Simulation summary

hexagonal Co6Ge6Li (P6/mmm, no. 191), (10-11) facet, d_slab = 11.2 Å | SOGGA | electronic DOS in a window of about ±0.2 eV centered on the Fermi energy: 0.703 states/eV per atom
tetragonal AlCuNb (I4mm, no. 107), (100) facet, d_slab = 5.7 Å | HISS | electronic DOS in a window of about ±0.2 eV centered on the Fermi energy: 0.320 states/eV per atom